DFT results

## orthorhombic Ta2CrC3 (space group Immm, #71)
GGA-PBEsol results
net magnetic moment: 0.3 μB/atom